crystal  system  method  remark  result
bare monoclinic ZrO2(-111)  surface Zr atom (bonded to 6 O, and to Cl of the adsorbate; 1.3 Å below the adsorbate-free surface's top heavy atom; one of 4 alike) beside reacted WCl6 (split into Cl5W (on O and Zr) and Cl (on Zr)), coverage 0.75 per nm²  PBEsol ΔSCF on r2SCAN+rVV10 geometries  its lab check passed, but had no case like this; other products may be lower; less sure for a transition metal in a compound  ΔEB(Zr 3d5/2) relative to the substrate line -0.02 eV
α-cristobalite SiO₂(101) slab with single (Q3) silanols at a coverage of 4.9 nm⁻²  Zr atom (in C6H18N3O3Zr; bonded to 3 N, and to 2 O of the surface) of the adsorbed product of the step O-Zr(NMe2)3* + O3 → O-Zr(NMe2)2(NMeCH2-OOOH)* (earlier: Zr(NMe2)4 binds at O-H and loses NMe2 as HNMe2), areal coverage of 0.61 per square nanometer  PBEsol ΔSCF on r2SCAN+rVV10 geometries  not checked against measurements; the product may have lower forms; less sure for a transition metal in a compound  Zr 3d5/2 BE shift from Zr bonded to 4 N in gaseous Zr(NMe2)4 1.19 eV
clean β-Si₃N₄(101̄0) surface  Zr atom (in Cl2Zr; bonded to 2 Cl, and to 3 N of the surface) of reacted ZrCl4 (split into Cl2Zr (on N and Si) and 2 × Cl (on Si)), areal coverage of 0.76 per square nanometer  PBEsol ΔSCF on r2SCAN+rVV10 geometries  not checked against measurements; other products may be lower; less sure, as electrons probably drifted into a level that the hole pulls down; less sure for a transition metal in a compound  ΔEB(Zr 3d5/2) relative to Zr bound to 4 Cl in ZrCl₄(g) -1.59 eV
bare TiN(100)  Zr atom (in C9H24N3Zr; bonded to 3 N, and to N of the surface) of the adsorbed product of the step Zr(NEtMe)4 → Zr(NEtMe)3* + NEtMe*, coverage 0.86 per nm²  r2SCAN ΔSCF on r2SCAN+rVV10 geometries  not checked against measurements; the product may have lower forms; less sure for a transition metal in a compound  core-level Zr 3d5/2 binding-energy shift (relative to Zr bonded to 4 N in gaseous Zr(NEtMe)4, after adding the adsorbate-free surface's work function) -2.29 eV; initial-state part of the Zr 3d5/2 shift (relative to Zr bonded to 4 N in gaseous Zr(NEtMe)4, after adding the adsorbate-free surface's work function) 0.57 eV; final-state (screening) part of the Zr 3d5/2 shift (relative to Zr bonded to 4 N in gaseous Zr(NEtMe)4, after adding the adsorbate-free surface's work function) -2.86 eV
dimerized Si(100) (2×1) with a monolayer of F, one on each dimer atom  Zr atom (bonded to 3 N and 5 C, and to F of the surface) of intact adsorbed ZrCp(NMe2)3, areal coverage of 0.85 per square nanometer  r2SCAN ΔSCF on r2SCAN+rVV10 geometries  not checked against measurements; at best metastable, as a reacted form is lower; less sure for a transition metal in a compound  Zr 3d5/2 BE shift relative to Zr with 3 N and 5 C neighbors in free ZrCp(NMe2)3 molecules 1.33 eV; initial-state part of the Zr 3d5/2 shift (relative to Zr bonded to 3 N and 5 C in gaseous ZrCp(NMe2)3) 2.40 eV; final-state (screening) part of the Zr 3d5/2 shift (relative to Zr bonded to 3 N and 5 C in gaseous ZrCp(NMe2)3) -1.07 eV